Formula	Space group	System	Method	Remark	Result
monoclinic CHS3(001) surface	#4	-	HSE06, as a correction to r2SCAN+rVV10	-	HSE06 ionisation potential (IP) 5.34 eV; E_vac − E_C (HSE06) 3.21 eV
monoclinic CdMg4S5(101) surface	#12	against: water	HSE06, as a correction to r2SCAN+rVV10	-	HSE06 ionisation potential (IP) 5.71 eV; E_vac − E_C (HSE06) 2.69 eV
monoclinic wolframite NbScO4(010) surface	-	-	HSE06, as a correction to r2SCAN+rVV10	-	HSE06 ionisation potential (IP) 8.09 eV; HSE06 electron affinity of the most stable surface 2.96 eV
InAlTeO6	P-31c	(10-12) surface	HSE06, as a correction to r2SCAN+rVV10	about 1.0 eV less on a face of like energy	HSE06 ionisation potential (IP) 9.21 eV; HSE06 electron affinity of the most stable surface 5.20 eV
monoclinic ScBiO4(11-1) surface	#13	-	HSE06, as a correction to r2SCAN+rVV10	a learned potential puts a cut that couldn't be used 0.09 J/m² lower	HSE06 ionisation potential (IP) 8.47 eV; HSE06 electron affinity of the most stable surface 5.76 eV
tetragonal W2KO4F5(001) surface	#121	-	HSE06, as a correction to r2SCAN+rVV10	-	HSE06 ionisation potential (IP) 10.14 eV; HSE06 electron affinity of the most stable surface 4.97 eV
monoclinic CdHgO2(11-1) surface	#12	-	HSE06, as a correction to r2SCAN+rVV10	-	HSE06 ionisation potential (IP) 5.97 eV; HSE06 electron affinity of the most stable surface 3.92 eV
monoclinic MoSnTiO7(001) surface	#11	-	HSE06, as a correction to r2SCAN+rVV10	-	HSE06 ionisation potential (IP) 9.74 eV; E_vac − E_C (HSE06) 6.53 eV
SbO(AsO4)	P212121	(010) surface	HSE06, as a correction to r2SCAN+rVV10	-	HSE06 ionisation potential (IP) 10.74 eV
monoclinic AlLiKRbAs2(001) surface	#12	-	HSE06, as a correction to r2SCAN+rVV10	-	HSE06 ionisation potential (IP) 1.96 eV; HSE06 electron affinity of the most stable surface -0.58 eV
rhombohedral SnNiO3(0001) surface	#148	-	HSE06, as a correction to r2SCAN+U+rVV10	-	HSE06 ionisation potential (IP) 6.63 eV; HSE06 electron affinity of the most stable surface 3.20 eV
orthorhombic AgLiNa2P2O7(001) surface	#20	-	HSE06, as a correction to r2SCAN+rVV10	-	HSE06 ionisation potential (IP) 6.63 eV; E_vac − E_C (HSE06) 1.83 eV